| crystal | space group | system | method | distance of the lowest-energy site from the dislocation core centre, charge state +2 [Å] | percentage excess in Voronoi volume, in the pristine core, at its preferred site in charge state +2 [%] |
|---|---|---|---|---|---|
| cubic cadmium telluride | F-43m, cubic | V_Te at the Te core of the 30° Shockley partial dislocation, Burgers vector 1/6⟨112⟩, line along ⟨110⟩, glide plane (111), lowest core structure found, one defect per 18.5 Å of line | DFT (r2SCAN) | 2.1 | -1.4 |